According to DFT-PBEsol, a Te-for-P substitution (Te_P) in V5P3 (P63/mcm) (1 in every 12 substituted) has an energy of substitution of 3.71 eV.

At the DFT-r2SCAN level, a neutral vanadium-on-Ge antisite (next to 5 Ge, 3 Mo and 2 V) in V2MoGe6 (C222) (36-atom simulation cell) shows a DOS within ~0.4 eV of EF of 0.474 states/eV per atom.

At the DFT-r2SCAN level, Au3Sn2Ge2 (C2/m) shows a heat of formation of 0.04 eV/atom.

According to DFT (LDA), the (100) surface of Cu2AlBS4 (I-4) (12.7 Å film) (remark: doubtful: the cells may differ in a second way, such as a distortion that only some of them made, so their differences needn't come from the stated change) has an EA of 5.02 eV.

At the PBEsol+DMFT level, the (001) surface of CsVSe2 (C2/c) (10.6 Å film) shows a computed VBM–CBM gap of 0.00 eV.

According to r²SCAN+D3(BJ)-ATM, a neutral missing Ca atom (VCa) in Ca3SiO5 (P63mc) (36-atom simulation cell) has a maximum atom-resolved spin moment of 0.599 Bohr magnetons.

According to DFT-HSE06, a vanadium-for-Sn substitution in Cu2CoSnSe4 (I-42m) (1 in every 4 substituted) has a computed largest gap near EF of 0.596 eV, a computed HOMO-LUMO gap of 0.000 eV, a total spin moment ms of the cell of 1 Bohr magnetons and a maximum atom-resolved spin moment of 2.513 Bohr magnetons.

According to DFT-HSE06, Mg3Au4Zn (P4/mmm) (remark: doubtful: it includes the strain energy of another functional's geometry) has a heat of formation of -0.51 eV/atom.